Nb6Ti2C4AsP3 [Cm, no. 8] | vdW-DF3-opt1 | average DOS within approximately ±0.4 eV of the Fermi level: 0.302 states/eV per atom
Zr2WNb2C5 [R-3m] | r2SCAN | average DOS within approximately ±0.4 eV of the Fermi level: 0.293 states/eV per atom
WNbTa6C4N4 [Fmm2, no. 42], +2% [010] uniaxial strain, lateral dimensions fixed | HSE12 | average DOS within approximately ±0.4 eV of the Fermi level: 0.316 states/eV per atom
Ru2Sr3Se7 [I4/mmm, no. 139] | LDA | average DOS within approximately ±0.4 eV of the Fermi level: 0.736 states/eV per atom